Calculated properties

ε-VPO5 (space group Cc); HSE03; calculated E_gap 2.97 eV
Cu3Rh (space group Cmmm); LAK; calculated E_gap 0.00 eV